DFT results

| Formula | Space group | System | Functional | Remark | Result |
|---|---|---|---|---|---|
| Ga on Si's site near the interface of Si3N4 on the polar faces of Al0.25Ga0.75N | - | 4.0 Å into the amorphous Si3N4 from interface 1, the metal face, (0001), of Al0.25Ga0.75N against Si3N4, at a site bonded to 4 N | hybrid DFT (HSE06) | one site in one model; its rebonding leaves an atom further out short of a bond | net spin moment (charge state +1) 0.00 μB; length of the Ga atom's shortest bond, to N (charge state +1) 1.842 Å; intrinsic atomic orbital (IAO) charge of the Ga atom (charge state +1) 0.90 e |
| alpha-quartz GeO2 | P3121 | F on O's site next to a vacancy of O, charge 0, spin 1/2, about C1 symmetry, nucleus: O with 2 Ge at 1.74 to 1.78 Å, 4.13 Å from the atom with the most spin | PBEsol on HSE06 geometries | this charge is never the stable one | isotropic ¹⁷O hyperfine coupling a -55.4 MHz; axial ¹⁷O hyperfine coupling b (A∥ = a + 2b) -11.5 MHz; quadrupole coupling eQVzz/h of ¹⁷O -6.90 MHz; net spin on the atom (in its Voronoi cell) 0.073 electrons |